crystal  symmetry  method  remark  electronic thermal conductivity from the Wiedemann–Franz law at room temperature [W m-1 K-1]  bulk-to-shear modulus ratio  longitudinal wave speed cL [km/s]  transverse sound velocity [km/s]  average sound velocity [km/s]  Debye temperature [K]  lower limit of lattice thermal conductivity [W m-1 K-1]
Zr2CN  No. 123  DFT (r2SCAN)  metallic, and in good metals electrons carry most of the heat  52  1.35  8.47  5.17  5.71  731  1.9